DFT results

crystal, symmetry, system, theory, remark, result
"monoclinic ZrO2, space group P21/c, doped with yttrium (6.25% of cation sites) and containing 1.56% compensating oxygen vacancies", -, "clamped to the polar phase's (001) plane at +3% biaxial strain, in its own lowest orientation, one quasi-random Zr30Y2O63 cell", DFT (LDA), not checked against measurements, shortest pseudocubic lattice parameter 5.094 Å; intermediate-length cell edge in the pseudocubic setting 5.183 Å; longest edge of the pseudocubic cell 5.377 Å
otherwise clean Si(001)-2×1 with one Ge atom replacing the atom at the nearest equivalent top site not bonded to the site, -, "reaction SiH2Cl* → SiHCl* + H* (decomposition of an adsorbed fragment; the group's H moves to a surface Si atom that is three or more bonds from its site, and its Si atom bonds to a surface Ge atom that is two bonds from its site) at the two atoms of one dimer (Si-SiH2Cl and Si-Cl), 2.36 nm² cell", transition-state theory on r2SCAN+rVV10, this method missed its lab check on barriers; a bare dimer is flat rather than buckled in some state; a spin crossing wasn't calculated; a structure isn't fully relaxed, "log k (base 10, s⁻¹), 400 °C 7.1; log k (base 10, s⁻¹), 600 °C 8.5; log k (base 10, s⁻¹), 800 °C 9.3; log k (base 10, s⁻¹), 1000 °C 9.9"
amorphous oxide of Ga and Zn in the atomic ratio 1:1, -, "O atom (neighbours Zn at 1.88 Å (which has 4 O), Zn at 1.88 Å (3 O), Zn at 1.88 Å (4 O); 3.33 Å from the defect) at an O vacancy (charge +1; the missing O was bonded to 1 Ga and 3 Zn; nearest metals Zn at 1.6 Å, Zn at 1.7 Å, Zn at 2.4 Å, Ga at 3.1 Å and Ga at 3.3 Å)", DFT-r2SCAN, not checked against measurements; a learned potential made the glass; this form is never the stable one in HSE06, ¹⁷O isotropic hyperfine coupling constant -43.5 MHz; smallest-magnitude principal value of the ¹⁷O hyperfine tensor -34.1 MHz; principal ¹⁷O HFCC (middle in magnitude) -34.5 MHz; principal ¹⁷O hyperfine coupling constant of largest magnitude -62.1 MHz
wurtzite Ga0.75Sc0.25N with Y on 4.17% of the cation sites, -, "stress-free, one quasi-random Ga34Sc12Y2N48 cell, uniform polarization reversal through the layered hexagonal structure", HSE06 on r2SCAN+rVV10 geometries, not checked against measurements, polarization reversal barrier 251.0 meV per formula unit
4H-SiC, -, "defect pair of an oxygen-for-carbon substitution and a silicon monovacancy, 4H polytype, charge -1, spin 1/2, on the hexagonal site of C and the quasi-cubic site of Si, about C1 symmetry, nucleus: O with 3 Si at 1.83 Å, part of the defect, 3.52 Å from the atom with the most spin", r2SCAN on HSE06 geometries, in a test radical the isotropic part was over 25% off the all-electron value, Fermi contact hyperfine coupling a_iso of ¹⁷O -0.43 MHz; ¹⁷O anisotropic HFCC A_aniso (A∥ = A_iso + 2A_aniso) -0.50 MHz
"cubic rocksalt (B1) GaN with zinc and molybdenum substituting 6.25% and 2.08% of the cations, respectively", -, "stress-free, one quasi-random Ga44Zn3MoN48 cell", DFT-r2SCAN, the same calculation in r2SCAN+rVV10 missed its lab check, energy referenced to the wurtzite polymorph 874.5 meV per formula unit
bare W(110) slab, -, "reaction Hf(NMe2)4 → Hf(NMe2)3* + NMe2* (Hf(NMe2)4 = tetrakis(dimethylamido)hafnium) at a full inhibitor layer of diethyl sulfide (bound by Et2S → C2H5S* + C2H5*; 2.7 per nm²), 1.48 nm² cell, gas at 10 Pa", transition-state theory on optB88-vdW//r2SCAN+rVV10, "not checked against measurements; the inhibitors move aside, over an unknown barrier; with estimated vibrations", "log10 k_fwd (k_fwd in s⁻¹, adsorbed reactant) at 250 °C -15.8"
neutral Y atom interacting with a neutral I atom in vacuum, -, "lowest electronic state found, relative to the separate atoms", scalar-relativistic CCSD(T), not checked against measurements, pair potential V(r) at r = 0.4 Å 5607.0 eV; pair potential V(r) at r = 0.45 Å 4008.4 eV; pair potential V(r) at r = 0.5 Å 2977.0 eV; pair potential V(r) at r = 0.6 Å 1732.0 eV; pair potential V(r) at r = 0.7 Å 1027.1 eV; pair potential V(r) at r = 0.8 Å 621.1 eV
polar orthorhombic (Pca21) HfO2 with Sc on 3.12% of the cation sites and F on 1.56% of the anion sites, -, "stress-free, one quasi-random Hf31ScO63F cell, uniform polarization reversal with the polar and spacer layers swapping roles", DFT-r2SCAN, not checked against measurements; another path to the same state is lower, polarization reversal barrier 71.4 meV per formula unit
the aqueous equilibrium [Pd(H2O)4]²⁺ + SO4²⁻ ⇌ [Pd(SO4)(H2O)3] + H2O, -, "ligand, in any protonation state: sulfate", r2SCAN-D4/SMD//B3LYP-D4 with 12 explicit outer waters, the same calculation in ωB97M-V/SMD missed its lab check; the method's mean absolute error on like measurements is 1.9 log units; a structure keeps a stray imaginary mode, base-10 logarithm of the binding constant K at 25 °C 8.9
Ir (fcc) sigma-3 (112)[1-10] symmetric tilt grain boundary containing S, -, "substituting for Ir 1.2 Å from the boundary plane, one solute atom per 0.72 nm²", DFT-r2SCAN, this method missed its lab check, E_seg relative to a substitutional site in bulk Ir (negative if bound) -0.72 eV
V_O in TaN(001)/a-HfO2/TaN(001) with 4.8 additional O/nm², -, "5.7 Å from the electrode's outer plane at interface 1, in the amorphous HfO2, at a site bonded to 3 Hf, 8.0×10¹³ per cm²", LAK, one site in one model; only metastable here; includes a wider rearrangement of the stack; not checked against measurements, E_f at the electrode's EF (O2 molecule reference) 6.49 eV; O scavenging energy with this site's O substituting at an already empty N site in the electrode (negative = energy gain) 4.85 eV; O transfer energy from this site to the nearer interface (negative = favourable) 3.10 eV
the gas-phase ion-pair formation e⁻ + P(vinyl)2 → P(vinyl)⁻ (rearranged) + C2H3⁺ + e⁻, -, -, B2GP-PLYP-D3(BJ)//ωB97X-D3(BJ), not checked against measurements, thermochemical reaction threshold ΔE(0 K) 10.99 eV
the reaction N2H4* → NH2NH* + H* on Ru(10-15), -, -, RPBE//rev-vdW-DF2, -, forward activation barrier from the adsorbed reactant 0.81 eV; ETS relative to the gas-phase reactant -0.39 eV
Al-terminated γ-TiAl(110) bearing a CH3CH(CH3)O adlayer, -, 1.37 nm² cell, rev-vdW-DF2, not checked against measurements; the surface itself rearranges, "E_f/adsorbate (mean) at 5.1 per nm², gas references CH4, H2O and H2 0.98 eV; E_f/adsorbate (mean) at 5.8 per nm², gas references CH4, H2O and H2 1.24 eV"
α-quartz SiO2(0001) with a geminal silanol density of 9.7 nm⁻², -, "etch step (*O)2SiF2 + H2O(g) + H2O(g) → (*O)SiF2(OH) + *OH + H2O(g) (H2O breaking the Si-O back bond, with a second H2O as the proton's relay), 1.44 nm² cell", transition-state theory on rev-vdW-DF2//r2SCAN+rVV10, r2SCAN+rVV10 missed its lab check on barriers, log10 of the elementary-step rate constant in s⁻¹ from the adsorbed state at T = 25 °C -11.8; log10 of the elementary-step rate constant in s⁻¹ from the adsorbed state at T = 250 °C -2.6; log10 of the elementary-step rate constant in s⁻¹ from the adsorbed state at T = 600 °C 2.1
polar orthorhombic HfO2, Pca21, "tantalum-for-hafnium substitution, net spin 1 μB at charge 0 and 2 μB at charge -1", HSE06 + one-dimensional multiphonon theory, "from an extrapolated curve; such values missed their lab check badly, and real capture can be far faster", "direct MPE electron capture cross section at 300 K (initial charge 0) 5.5e-15 cm²; direct MPE electron capture cross section at 150 K (initial charge 0) 7.9e-15 cm²; direct MPE electron capture cross section at 450 K (initial charge 0) 4.3e-15 cm²; direct multiphonon electron capture coefficient at 300 K for the defect in charge state 0 4.6e-08 cm³/s; Eσ for electron capture near 300 K, initial charge state q = 0 -0.01 eV"
non-crystalline In–Ga–Zn oxide with [In]:[Ga]:[Zn] = 1:1:2, -, "Zn atom (bonded to 4 O at 1.93 to 2.11 Å) (the lower in coupling of 2 such), defect-free, quenched sample 4", r2SCAN with semicore states, such values missed their lab check; a learned potential made the glass, nuclear quadrupole coupling constant C_Q of ⁶⁷Zn -26.6 MHz
the 180° domain wall on (010) in polar orthorhombic (Pca21) ZrO2, -, "with the tetragonal pattern reversed and the polar layers shifted by half a cell, strained across the polar axis by +1.5% along a and 0% along b", DFT-r2SCAN, not checked against measurements, "DW energy 261.5 mJ/m²; barrier for rigid one-step wall motion, O staying in its cation tetrahedron 506.8 mJ/m²; ΔP across the wall (O staying in its cation tetrahedron) 95.9 μC cm⁻²"
the reaction Ni(CH2CHCH2)(Cp)* → Ni(CH2CHCH2)* + (Cp)* on Ni-terminated δ-Ni2Si(100) (axes b < a < c), -, -, RPBE//rev-vdW-DF2, the saddle has no imaginary mode on a rigid slab, forward activation barrier from the adsorbed reactant 0.19 eV; ETS relative to the gas-phase reactant -1.10 eV
a C dangling bond (backed by three Si) near the interface of SiO2 on the polar faces of 4H-SiC (model 4), -, "1.0 Å into the 4H-SiC from interface 2, the C face, (000-1), of 4H-SiC against SiO2", HISS, one site in one model; shallow levels aren't counted, "favored charge state with the Fermi energy at the 4H-SiC VBM 0.00 e; q(EF = EC), 4H-SiC -1 e"
gas-phase reaction ReO3(OEt) → ReO3 + OEt, -, -, r2SCAN-D4//PBE0-D3(BJ), not checked against measurements, BDE_298 403.6 kJ mol⁻¹
Re substituting for Mo at the Σ9 (114)[1-10] symmetric tilt grain boundary in bcc Mo, -, "one Re atom per 0.21 nm² of boundary, pulled along its normal at 0 K with the lateral lattice held, 36-site bicrystal 4.5 Å across at its narrowest with boundaries 14 Å apart", DFT-PBEsol, not checked against measurements; usually a few % past an instability, theoretical tensile strength (peak normal stress) 33.5 GPa
non-crystalline In–Ga–Zn oxide with [In]:[Ga]:[Zn] = 1:3:2, -, "O atom (bonded to 1 In and 2 Ga; 2.60 Å from the defect) at interstitial H (charge -1; as H on metal; nearest metals In at 1.7 Å, Zn at 1.9 Å, Ga at 2.3 Å, Ga at 2.9 Å and In at 3.3 Å)", HSE06 on r2SCAN geometries, such values missed their lab check; a learned potential made the glass; usually not the lowest form at this charge, ¹⁷O QCC (C_Q) 5.80 MHz
C_Si–H complex near the Si(001)/SiO2 interface, -, 3.8 Å into the Si from interface 1, HISS, one site in one model; not checked against measurements, "energy of passivation with H2 molecules as the source or sink of atoms (EF midway between the Si VBM and CBM, negative if exothermic) 0.24 eV"
amorphous Al2O3 surface with an OH density of 7.2 nm⁻², -, "reaction [C4H9O3P]H* + Ru(EtCp)2 → [C4H9O3P]Ru(EtCp)* + EtCpH (Ru(EtCp)2 = bis(ethylcyclopentadienyl)ruthenium) at a full inhibitor layer of butylphosphonic acid (bound by BuPO3H2 + OH* → PC4H10O3* + H2O; 5.4 per nm²), less one molecule per cell,, 1.11 nm² cell", ωB97M-V//r2SCAN+rVV10, not checked against measurements; one patch of a glass that a learned potential made; the reference layer relaxed to a lower form; the slab has a lower form, apparent barrier (transition state vs. separated reactants) 1.75 eV; activation energy Ea referenced to the adsorbed state 2.78 eV; reaction energy from the separated reactants to the adsorbed products 0.88 eV; ΔEr for non-interacting reactants going to non-interacting products 1.41 eV
wurtzite GaN, P63mc, "interstitial molybdenum atom, net spin 3 μB at charge +3 and 2 μB at charge +2", DD-r2SCAN, such values missed their lab check, "vertical emission energy for radiative capture of an electron by the defect in charge state +3 1.13 eV; vertical electron photoionization energy of the defect in charge state +2 2.62 eV; vertical PL energy, valence band hole captured by the defect at q = +2 1.07 eV; E_opt (vertical), hole photoionization to the valence band from charge +3 2.56 eV"
the aqueous equilibrium [Ga(H2O)6]³⁺ + SO3²⁻ ⇌ [Ga(SO3)(H2O)5]⁺ + H2O, -, "ligand, in any protonation state: sulfite", ωB97M-V/SMD//B3LYP-D4 with no outer waters, this method missed its lab check; the method's mean absolute error on like measurements is 8.1 log units, base-10 logarithm of the binding constant K at 25 °C 26.9; standard Gibbs energy of reaction (ΔrG°) at 25 °C -153.5 kJ mol⁻¹
silicon (100) surface in the 2×1 reconstruction with one fluorine atom at each end of every dimer, -, "etch step (*Si)2SiF2 + H2O(g) → (*Si)SiF2(OH) + *SiH (H2O breaking the Si-Si back bond; once the site has reacted with 1 F2), 1.18 nm² cell", HSE06-D3(BJ)//r2SCAN+rVV10 with a ωB97M-V cluster correction, r2SCAN+rVV10 missed its lab check on barriers, forward barrier from the adsorbed state 1.09 eV; E(TS) − E(separated reactants) 0.58 eV; ΔE‡_rev 1.68 eV
hydrolytic cleavage of the silicon–germanium bond of the SiGe model compound SiH(GeH3)2-GeH3 by H2O in an aqueous medium, -, "3 further explicit waters, in pure water, associative path", r2SCAN-D4/SMD//B3LYP-D4, this method missed its lab check; the change with temperature is unreliable; ωB97M-V's barriers for Ge and SiGe are far above those from measured etch rates, log10 of the Eyring rate constant per bond (s⁻¹) in pure water at 80 °C -5.5; log10 of the Eyring rate constant per bond (s⁻¹) in pure water at 160 °C -3.6
HfF4(100), -, "ligand transfer F* + Hhfac → hfac* + HF, which hands hfac to a top Hf atom (originally bonded to 6 F), 1.52 nm² cell", r2SCAN+rVV10, -, "oxygen-hafnium distance in the transition-state geometry, for the bond that forms 2.21 Å; hydrogen-fluorine distance in the transition-state geometry, for the bond that forms 1.30 Å; r(H-O) at the TS, bond broken 1.10 Å; r(F-Hf) at the TS, bond broken 2.09 Å; lower limit of the imaginary vibrational frequency at the transition state 495 cm⁻¹"
the reaction Ta(NH)I2* → TaI2* + NH* on N-terminated ε-TaN(10-11), -, -, RPBE//rev-vdW-DF2, the saddle has no imaginary mode on a rigid slab, forward activation barrier from the adsorbed reactant 1.10 eV